Computed values

With LAK on r²SCAN geometries, we obtain for an O atom (bonded to 1 Ga and 2 Zn; 3.98 Å from the defect) at an O vacancy holding one H (charge +1; as H on metal; the missing O was bonded to 2 In and 1 Ga; nearest metals Ga at 1.8 Å, In at 2.0 Å, In at 2.4 Å, Zn at 3.2 Å and Zn at 3.3 Å) in amorphous InGaZnO4 (cooled at 3 K/ps) (remark: such values missed their lab check; a learned potential made the glass) a quadrupole coupling C_Q of ¹⁷O of 4.93 MHz.